Calculated properties

intermediate in the aqueous cleavage of the Ge-H bond of Ge(SiH3)(OH)2-H (a cluster model of SiGe) by water, 3 further explicit waters, in pure water, associative path; at this point: adduct by ωB97M-V/SMD//B3LYP-D4 → Wiberg bond order between the central Ge and the leaving H 0.89, IAO charge on the central Ge atom 0.98 e, IAO atomic charge on the departing H atom -0.13 e